Calculated properties

According to r²SCAN, BaRuRhGe2 in I-4m2, #119 has a second-order elastic constant C11 of 166 GPa, a second-order elastic constant C12 of 67.0 GPa, a second-order elastic constant C13 of 42.0 GPa, a second-order elastic constant C33 of 69.1 GPa, a second-order elastic constant C44 of 50.7 GPa and a second-order elastic constant C66 of 74.0 GPa.
According to r²SCAN, TaNbW4 in P-3m1, #164 has a second-order elastic constant C11 of 419 GPa, a second-order elastic constant C12 of 194 GPa, a second-order elastic constant C13 of 213 GPa, a second-order elastic constant C33 of 390 GPa, a second-order elastic constant C44 of 122 GPa and a second-order elastic constant C14 of 17.8 GPa.
At the r²SCAN level, TbCoSn in Pnma, #62 shows a second-order elastic constant C44 of 60.0 GPa, a second-order elastic constant C55 of 53.5 GPa and a second-order elastic constant C66 of 56.9 GPa.
According to r²SCAN, RhZn2Ga in P21/m, #11 has a second-order elastic constant C11 of 193 GPa, a second-order elastic constant C12 of 103 GPa, a second-order elastic constant C13 of 84.2 GPa, a second-order elastic constant C22 of 225 GPa, a second-order elastic constant C23 of 99.1 GPa and a second-order elastic constant C33 of 246 GPa.
At the r²SCAN level, La2Al3Si4 in Cmce shows a second-order elastic constant C11 of 115 GPa, a second-order elastic constant C12 of 51.4 GPa, a second-order elastic constant C13 of 49.9 GPa, a second-order elastic constant C22 of 155 GPa, a second-order elastic constant C23 of 53.2 GPa and a second-order elastic constant C33 of 136 GPa.
According to r²SCAN+rVV10, Ba6PdS5 in C2/m, #12 has a second-order elastic constant C11 of 74.9 GPa, a second-order elastic constant C12 of 24.4 GPa, a second-order elastic constant C13 of 32.1 GPa, a second-order elastic constant C22 of 75.1 GPa, a second-order elastic constant C23 of 32.1 GPa and a second-order elastic constant C33 of 67.2 GPa.
According to r²SCAN, Pd2Cu2Ag2Au in C2/m has a second-order elastic constant C46 of 3.6 GPa.
According to r²SCAN, Ti2Zn3 in P4/m, #83 has a second-order elastic constant C16 of -19.5 GPa.
According to r²SCAN, LaRhAl11 in C2/m, #12 has a second-order elastic constant C46 of -13.6 GPa.
According to r²SCAN, Co2Al9 in P21/c has a second-order elastic constant C44 of 93.7 GPa, a second-order elastic constant C55 of 72.2 GPa, a second-order elastic constant C66 of 77.8 GPa, a second-order elastic constant C15 of -17.5 GPa, a second-order elastic constant C25 of 3.2 GPa and a second-order elastic constant C35 of -11.3 GPa.
At the r²SCAN level, ZnAuF5 in P-1, #2 shows a second-order elastic constant C24 of -1.9 GPa, a second-order elastic constant C25 of -2.8 GPa, a second-order elastic constant C26 of -7.0 GPa, a second-order elastic constant C34 of 3.7 GPa, a second-order elastic constant C35 of -10.8 GPa and a second-order elastic constant C36 of -8.8 GPa.
According to r²SCAN, La3Cu2Si4 in C2/m, #12 has a second-order elastic constant C11 of 162 GPa, a second-order elastic constant C12 of 54.9 GPa, a second-order elastic constant C13 of 47.3 GPa, a second-order elastic constant C22 of 172 GPa, a second-order elastic constant C23 of 55.5 GPa and a second-order elastic constant C33 of 175 GPa.
According to r²SCAN+rVV10, C24H18BrCo2KO8 in P-1, #2 has a second-order elastic constant C24 of 0.1 GPa, a second-order elastic constant C25 of -1.5 GPa, a second-order elastic constant C26 of -2.8 GPa, a second-order elastic constant C34 of 3.5 GPa, a second-order elastic constant C35 of -3.2 GPa and a second-order elastic constant C36 of -2.6 GPa.
At the r²SCAN level, La7RhPt4 in Cm, #8 shows a second-order elastic constant C46 of 1.8 GPa.
At the r²SCAN+rVV10 level, Ti3Se2 in I4/mmm, #139 shows a second-order elastic constant C11 of 201 GPa, a second-order elastic constant C12 of 84.3 GPa, a second-order elastic constant C13 of 15.9 GPa, a second-order elastic constant C33 of 56.6 GPa, a second-order elastic constant C44 of 21.9 GPa and a second-order elastic constant C66 of 113 GPa.
According to r²SCAN, Ca5Ga4 in C2/m has a second-order elastic constant C44 of 31.0 GPa, a second-order elastic constant C55 of 22.7 GPa, a second-order elastic constant C66 of 31.2 GPa, a second-order elastic constant C15 of -8.0 GPa, a second-order elastic constant C25 of 5.4 GPa and a second-order elastic constant C35 of -13.9 GPa.